amorphous ternary oxide containing gallium and zinc in a mole ratio of 5 to 1, O atom (bonded to 2 Ga and 1 Zn; 1.61 Å from the defect) at an O vacancy (charge +2; the missing O was bonded to 3 Ga; nearest metals Ga at 1.5 Å, Ga at 2.0 Å, Ga at 2.8 Å, Ga at 3.0 Å and Ga at 3.4 Å)
functional: HSE06 on r²SCAN geometries
remark: such values missed their lab check; a learned potential made the glass
quadrupole coupling C_Q of ¹⁷O: 6.33 MHz

amorphous ternary oxide containing gallium and zinc in a mole ratio of 1 to 1, O atom (bonded to 2 Ga and 1 Zn; 4.00 Å from the defect) at interstitial H (charge -1; as a hydroxyl; nearest metals Zn at 2.3 Å, Zn at 2.4 Å, Ga at 2.6 Å, Zn at 2.9 Å and Ga at 2.9 Å)
functional: HSE06 on r²SCAN geometries
remark: such values missed their lab check; a learned potential made the glass; metals trap two of the electrons; includes a lasting rearrangement of the glass
quadrupole coupling C_Q of ¹⁷O: 6.40 MHz

amorphous ternary oxide containing indium and gallium in a mole ratio of 1 to 1, O atom (bonded to 1 In and 2 Ga; 3.38 Å from the defect) at an O vacancy with one H 2.1 Å away (charge -1; as H on metal; the missing O was bonded to 3 Ga; the metals nearest to the vacant site are Ga at 1.7 Å, In at 1.7 Å, Ga at 2.7 Å, Ga at 3.3 Å and Ga at 3.4 Å)
functional: r2SCAN
remark: such values missed their lab check; a learned potential made the glass; metals trap two of the electrons, and in HSE06 such forms are almost never as stable as charge +1; includes a lasting rearrangement of the glass
quadrupole coupling C_Q of ¹⁷O: 5.63 MHz
field-gradient asymmetry η: 0.55

amorphous ternary oxide containing indium and gallium in a mole ratio of 1 to 2, O atom (of a hydroxyl; neighbours Ga at 1.81 Å (which has 4 O), Ga at 2.06 Å (4 O); H at 0.981 Å; 0.98 Å from the defect) at interstitial H (charge -1; as a hydroxyl; nearest metals Ga at 2.4 Å, Ga at 2.5 Å, Ga at 2.7 Å, Ga at 2.8 Å and In at 3.2 Å)
functional: LAK on r²SCAN geometries
remark: such values missed their lab check; a learned potential made the glass; it may ionize in a larger cell; metals trap two of the electrons, and in HSE06 such forms are almost never as stable as charge +1
quadrupole coupling C_Q of ¹⁷O: 6.75 MHz
field-gradient asymmetry η: 0.84

amorphous ternary oxide containing indium and gallium in a mole ratio of 3 to 1, O atom (bonded to 2 In and 2 Ga at 1.84 to 2.31 Å), melt-quench model no. 6, without defects
functional: HSE06 on r²SCAN geometries
remark: such values missed their lab check; a learned potential made the glass
quadrupole coupling C_Q of ¹⁷O: -2.21 MHz

amorphous ternary oxide containing gallium and zinc in a mole ratio of 2 to 1, O atom (bonded to 3 Ga and 1 Zn; to 2 Ga and 1 Zn without the defect; 3.12 Å from the defect) at an O vacancy (charge +2; the missing O was bonded to 2 Ga and 1 Zn; nearest metals Ga at 1.9 Å, Ga at 2.0 Å, Zn at 2.0 Å, Zn at 3.2 Å and Ga at 3.3 Å)
functional: LAK on r²SCAN geometries
remark: such values missed their lab check; a learned potential made the glass; includes a lasting rearrangement of the glass
quadrupole coupling C_Q of ¹⁷O: -2.28 MHz

amorphous In2O3, O atom (bonded to 4 In; 2.55 Å from the defect) at two interstitial H from a split H2 (charge 0; as one H on metal and a hydroxyl; the metals nearest to either H are In at 1.9 Å, In at 2.1 Å, In at 2.6 Å, In at 2.6 Å and In at 3.1 Å)
functional: r2SCAN
remark: such values missed their lab check; a learned potential made the glass; includes a lasting rearrangement of the glass; the sign means little, as η is near 1
quadrupole coupling C_Q of ¹⁷O: 2.17 MHz
field-gradient asymmetry η: 0.92

In-Ga-Zn oxide (amorphous, 1:1:4 metal atomic ratio), O atom (bonded to 1 In and 2 Zn; to 2 In and 2 Zn without the defect; 3.29 Å from the defect) at interstitial H (charge -1; as a hydroxyl; nearest metals Zn at 2.4 Å, Ga at 2.6 Å, Zn at 2.6 Å, Ga at 2.7 Å and Zn at 2.8 Å)
functional: r2SCAN
remark: such values missed their lab check; a learned potential made the glass; the structure isn't a minimum in HSE06; it may ionize in a larger cell; metals trap two of the electrons, and in HSE06 such forms are almost never as stable as charge +1; includes a lasting rearrangement of the glass
quadrupole coupling C_Q of ¹⁷O: 3.13 MHz
field-gradient asymmetry η: 0.37